{"compound": "SnGe5Si2", "space_group": "P3m1", "system": "As(Si) (site 3 of 4), 6.25% As doping", "method": "DFT (PBEsol)", "a-axis lattice constant [angstrom]": 4.031, "c [angstrom]": 26.64, "mean distance between the dopant and its 4 nearest neighbours [angstrom]": 2.528, "atomic volume change ΔΩ/Ω0 [%]": 0.421}
{"compound": "SrMg2Ir4Si4", "space_group": "I-42m", "system": "Ge substituting for Si, 1 in 12", "method": "DFT (PBEsol)", "a-axis lattice constant [angstrom]": 6.979, "c [angstrom]": 8.054, "mean distance between the dopant and its 4 nearest neighbours [angstrom]": 2.459, "atomic volume change ΔΩ/Ω0 [%]": 0.493}
{"compound": "W3Rh5", "space_group": "Amm2", "system": "Nb(W) (site 1 of 3), substitution level 1/12", "method": "r2SCAN meta-GGA", "a-axis lattice constant [angstrom]": 4.395, "b lattice parameter [angstrom]": 5.480, "c [angstrom]": 9.567, "mean distance between the dopant and its 12 nearest neighbours [angstrom]": 2.749, "atomic volume change ΔΩ/Ω0 [%]": 0.383}
{"compound": "y-YPS", "system": "Fe(Si) (site 1 of 2), substitution level 1/8", "method": "HSE06 hybrid DFT", "a-axis lattice constant [angstrom]": 5.022, "b lattice parameter [angstrom]": 8.110, "c [angstrom]": 7.383, "mean distance between the dopant and its 4 nearest neighbours [angstrom]": 1.764, "atomic volume change ΔΩ/Ω0 [%]": 0.524}
{"compound": "CaAl2Te4", "space_group": "I422", "method": "r2SCAN meta-GGA", "a-axis lattice constant [angstrom]": 8.191, "c [angstrom]": 6.703}
{"compound": "1T-HfTe2", "space_group": "P-3m1", "experiment": "a = 3.949, c = 6.651 Å (octahedral, metal-rich sample)", "method": "rVV10", "a-axis lattice constant [angstrom]": 4.011, "c [angstrom]": 6.758}
{"compound": "IrB3", "space_group": "P-6m2", "method": "r2SCAN meta-GGA", "a-axis lattice constant [angstrom]": 2.916, "c [angstrom]": 4.615, "crystallographic density Dx [g/cm³]": 10.98, "⟨dNN⟩ [angstrom]": 1.825, "minimum interatomic distance [angstrom]": 1.588}
{"compound": "johachidolite CaAlB3O7", "system": "Zn(Al), substitution level 1/4", "method": "HSE06 hybrid DFT", "a-axis lattice constant [angstrom]": 7.961, "b lattice parameter [angstrom]": 11.70, "c [angstrom]": 4.410, "mean distance between the dopant and its 6 nearest neighbours [angstrom]": 2.011, "atomic volume change ΔΩ/Ω0 [%]": 1.158}